First-principles data

Q: What does HSE06 give for a trigonal AuAg₄In(112̄0) slab (space group P3m1) (8.9 Å thick layer) (remark: doubtful)?
A: The density of states within about 0.2 eV of the Fermi level is 0.315 states/eV per atom.

Task: estimate the PBEsol result for rhombohedral V₃Cr₃Pd₂ (space group R32).
Answer: bulk modulus 108 GPa

Q: What does r2SCAN give for the point defect Zr(La) in monoclinic Na₂LaBiTe₄ (space group P2/m) (1 out of 4)?
A: The net spin moment of the cell is 1 μB and the largest spin moment on one atom is 0.658 μB.

Q: What does PBEsol give for the (010) surface of PbCd2Se3 (space group C2/c) (12.3 Å film)?
A: The electron affinity is 4.18 eV.

Task: estimate the r2SCAN result for the point defect Ge(Si)[0] (next to 2 Ge, 4 Mo, 4 Ru and 4 Si) in monoclinic Mo₂Ru₃Si₃Ge₂ (space group P2/m) (periodic cell with 30 atoms).
Answer: density of states within about 0.4 eV of the Fermi level 0.585 states/eV per atom

Q: What does PBEsol give for the point defect Hf(Ti) in monoclinic TiCuAl₂ (space group Cm) (1 out of 9)?
A: The density of states within about 0.4 eV of the Fermi level is 0.625 states/eV per atom.

Q: What does HSE06 give for the point defect Bi(Zr) (next to 1 N and 3 O) in monoclinic Zr₈N₂O₃ (space group C2/m) (1 out of 16)?
A: The density of states within about 0.4 eV of the Fermi level is 0.292 states/eV per atom.

Q: What does MN15 give for orthorhombic MgCd₂ZnTe₄ (space group Pmm2)?
A: The theoretical widest gap near the Fermi level is 2.813 eV and the theoretical gap between filled and empty levels is 2.813 eV.

Q: What does PBEsol give for a monoclinic VNbO₄(001) slab (space group P2/c) (5.0 Å thick layer)?
A: The net moment is 0.33 μB per atom.

Task: estimate the PET-MAD-S 1.6 (machine-learned potential) result for orthorhombic Rb₂CdFCl₃ (space group Immm).
Answer: bulk modulus 27 GPa

Q: What does HSE06 give for triclinic Pt₃BSi₈P₆ (space group P1) (two widely spaced dopants) (remark: doubtful: it includes the strain energy of another functional's geometry)?
A: The interaction energy of the pair (negative for attraction) is 0.750 eV.

Task: estimate the PBEsol result for the point defect Fᵢ[0] in tetragonal ScSi₂NbO₈ (space group I4̄) (periodic cell with 48 atoms).
Answer: net spin moment of the cell 1 μB and largest spin moment on one atom 0.392 μB

Q: What does r2SCAN give for the point defect V(Si)[0] (site 2 of 2) in monoclinic Hf₃Si₃N₈ (space group C2) (periodic cell with 28 atoms) (remark: doubtful: the cell, or its vacuum, may be too small for this result)?
A: The theoretical widest gap near the Fermi level is 1.691 eV and the theoretical gap between filled and empty levels is 0.000 eV.

Q: What does HSE06 give for the point defect Pᵢ[0] in tetragonal TaP (space group I4₁md) (periodic cell with 36 atoms)?
A: The theoretical gap between filled and empty levels is 0.000 eV.

Task: estimate the r2SCAN result for a neutral S interstitial in Zn3S2Se (space group P3m1) (24-atom cell).
Answer: largest shift of a host atom 1.369 Å

Q: What does r2SCAN give for rhombohedral Y₃C₂ (space group R3̄m)?
A: The volume is 21.5 Å³ per atom.